Computed values

According to optPBE-vdW, a V_{Cu}⁰ center in SrRuCuO5 (space group #15) (calculated in a cell of 32 atoms) has an average DOS within approximately ±0.4 eV of the Fermi level of 0.626 states/eV per atom.
According to HSE06, Sc6SnPbS (space group #156) has an average DOS within approximately ±0.4 eV of the Fermi level of 0.721 states/eV per atom.
According to MS2, Ta3Si5C8 (space group #156) has an average DOS within approximately ±0.4 eV of the Fermi level of 0.303 states/eV per atom.
According to MACE-MPA-0+D3(BJ) (machine-learned potential), Cs3RbCa2H8 (space group #38) has an average volume per atom of 22 Å³ per atom.
According to PBEsol, a Kr_{i}⁰ center in Hf6NS (space group #163) (32-atom cell, chemical potentials of the pure elements) has a formation energy of 6.1 eV.
At the LDA level, a (1 0 1)-oriented surface of BaAl2Ge2 (space group #139) (4.0 Å thick layer) (remark: doubtful: it includes the strain energy of another functional's geometry) shows a specific surface energy of 0.9 J/m^2.
According to mBEEF, a film, in (100) orientation, of Mg2Zn2Al (ca. 13 Å thick, in the ordered crystal's own setting, outermost Mg sites occupied by Pb) has a WF of 4.2 eV.
According to LDA, a (0 1 0)-oriented surface of AgCu5 (space group #65) (10.9 Å thick layer) has a WF of 5.0 eV.
According to GFN1-xTB (tight binding), a V_{C}⁰ center (next to 2 Si) in SnSi7C2 (space group #8) (calculated in a cell of 30 atoms) has an average DOS within approximately ±0.4 eV of the Fermi level of 0.246 states/eV per atom.
At the TM level, the (100) surface of TaW2B4 (space group Immm) (7.7 Å film) shows an average DOS within approximately ±0.2 eV of the Fermi level of 0.527 states/eV per atom.
According to LDA, MgZn2HgSe2Te2 (space group Pm) (remark: doubtful: it includes the strain energy of another functional's geometry) has a mixing enthalpy with respect to Amm2 Zn3HgSe2Te2 and Amm2 Mg3HgSe2Te2 of 10.15 meV atom⁻¹.
According to PBEsol, a Ge_{Si}⁰ center (site 3 of 9) in SnGe2Si13 (space group #8) (calculated in a cell of 32 atoms) has a theoretical HOMO-LUMO gap of 0.046 eV.
At the HSE12 level, an Ag_{Zn} center in Y2CuZnAs2O2 (space group #115) (substitution level 1/4) shows an average DOS within approximately ±0.4 eV of the Fermi level of 0.148 states/eV per atom.
According to vdW-DF3-opt1, a (1 1 0)-oriented surface of Ti4AgAl5 (space group #123) (8.0 Å thick layer) (remark: doubtful: it includes the strain energy of another functional's geometry) has a specific surface energy of 1.7 J/m^2.
According to rev-vdW-DF2, a (1 0 0)-oriented surface of BaAl2S4 (space group #125) (7.7 Å thick layer) has a CBM depth below vacuum of 3.2 eV.
According to PBEsol, the (100) surface of SrInN (space group P4/nmm) (7.7 Å film) has a specific surface energy of 0.9 J/m^2.